Simulation summary

Ba2HN2 (C2/c, #15) (+2% equibiaxial strain in (001), other strain components zero) was studied in r²SCAN+SOC, where its density of electronic states g(E) within roughly 0.2 eV on either side of the Fermi level equals 0.412 states/eV per atom, its total energy per atom referenced to zero strain equals 3.146 meV atom⁻¹ and its average in-plane stress (tensile positive) equals 1.148 GPa.
Within r²SCAN+SOC, BaNNi2Si2 (I4/mmm, #139) is found to have a density of electronic states g(E) within roughly 0.2 eV on either side of the Fermi level of 0.422 states/eV per atom.
intermetallic NiAl4 (R-3m, #166) was studied in HSE, where its density of electronic states g(E) within roughly 0.2 eV on either side of the Fermi level equals 0.293 states/eV per atom.
intermetallic TiTaWAl (Pmmm, #47) was studied in r²SCAN+SOC, where its density of electronic states g(E) within roughly 0.2 eV on either side of the Fermi level equals 0.804 states/eV per atom and its ⟨v_F⟩ equals 2.874 10⁵ m/s.
PtSTe3Ti (P3m1, #156) was studied in v2-sregTM, where its density of electronic states g(E) within roughly 0.2 eV on either side of the Fermi level equals 0.612 states/eV per atom, its spin polarization near the Fermi level equals 57.04 % and its maximum site-projected spin moment equals 0.218 μ_B.
Within r²SCAN+SOC, AsCuS (P-3m1, #164) is found to have a density of electronic states g(E) within roughly 0.2 eV on either side of the Fermi level of 0.269 states/eV per atom.
Within GGA-PBEsol, Pt5InSi (P4/mmm) is found to have a density of electronic states g(E) within roughly 0.2 eV on either side of the Fermi level of 0.455 states/eV per atom.
intermetallic BaCu2Sn (R-3m, #166) was studied in GGA-PBEsol, where its density of electronic states g(E) within roughly 0.2 eV on either side of the Fermi level equals 0.397 states/eV per atom, its ⟨v_F⟩ equals 5.962 10⁵ m/s, its G_VRH equals 24.35 GPa, its isotropic Young's modulus in the Voigt–Reuss–Hill (VRH) scheme equals 63.32 GPa, its elastic tensor component C11 equals 118.7 GPa and its elastic tensor component C12 equals 54.57 GPa.